PBE gives WMoO6 (Cmcm, #63) (Cmcm order with 67% unlike pairs) a mass per unit volume of 5.401 g/cm³, an average nearest-neighbor distance ⟨d_NN⟩ of 1.824 Å, a cell parameter a of 7.579 Å, a cell length b of 8.095 Å and a unit-cell edge length c of 7.532 Å.